r²SCAN+rVV10 gives the reaction Al(NH2)2* + F* + NH3(g) → Al(NH2)3* + HF(g) at the added Al atom (originally bonded to 5 F) on α-AlF3(01-12) with one added AlF3 unit (1.92 nm² cell) (remark: not checked against measurements) an energy change on ligand uptake of 0.65 eV.